First-principles data

Formula  Symmetry  Theory  Remark  Total energy with respect to the Pca21 structure [meV/atom]
chalcopyrite beryllium silicon nitride  -  DFT-r2SCAN  -  -108.7
orthorhombic cobalt phosphosulfide  #31  RPA@r²SCAN  -  10.35
cubic cobalt sulfarsenide  #198  WC  doubtful: it includes the strain energy of another functional's geometry  5.29